Calculated properties

Mg₃Zn₅O₈ [P3m1], Al(Zn) (site 5 of 5), 1 in 15 / SevenNet-l3i5 (machine-learned potential) / energy of substitution: -2.87 eV
Ta₂NbN₃ [P3], W(Nb) (3-fold site), 1 in 6 / DFT (PBEsol) / energy of substitution: 1.83 eV
BaPbTi₂O₆ [I4mm], vanadium substitutional on Ti, 1 in 6 / DFT (PBEsol) / energy of substitution: 2.41 eV
zinc-blende GaN [F-43m], Hg substituting for Ga, 1 in 16 / SevenNet-0 (machine-learned potential) / energy of substitution: 4.31 eV
In₂AsP [P3m1], Zn(In) (next to 1 As and 3 P), 1 in 18 / PET-OMat-S (machine-learned potential) / energy of substitution: 0.28 eV
Ti₂N₂ClBr [R3m], Se(Cl), 1 in 4 / PBE+D3(BJ) / energy of substitution: 2.45 eV
alpha-silicon nitride, Al(Si) (site 2 of 2), 1 in 12 / DFT (PBEsol) / energy of substitution: 1.63 eV
fcc palladium, Au(Pd), 1 in 27 / r2SCAN meta-GGA / energy of substitution: -0.22 eV
InGa5P3As3 [Pm], Ge substituting for P (next to 3 Ga and 1 In), 1 in 6 / DFT (PBEsol) / energy of substitution: 1.30 eV
Ge₃Si₃N₈ [P6̄], S(N) (next to 2 Ge and 1 Si), 1 in 16 / MACE-MPA-0 (machine-learned potential) / energy of substitution: 2.43 eV
HfZrN2 [Pm], O substituting for N (site 1 of 6), 1 in 12 / DFT (PBEsol) / energy of substitution: -1.07 eV
LiAg₂Ga [Fm3̄m], Si(Ga), 1 in 8 / vdW-DF (remark: doubtful: it includes the strain energy of another functional's geometry) / energy of substitution: 0.60 eV
Be₂YTaSi₂ [P3̄m1], La(Y), 1 in 4 / SevenNet-0 (machine-learned potential) / energy of substitution: 0.24 eV
WMoSSe₃ [P3m1], Te(Se) (site 1 of 3), 1 in 12 / rev-vdW-DF2 / energy of substitution: 0.75 eV
Zn3S2Se [P21], As substituting for S (site 1 of 2), 1 in 8 / DFT-LDA (remark: doubtful: it includes the strain energy of another functional's geometry) / energy of substitution: 2.42 eV
Ga7AlN8 [Cm], P substituting for N (site 2 of 6), 1 in 24 / PET-OMat-S (machine-learned potential) / energy of substitution: 2.20 eV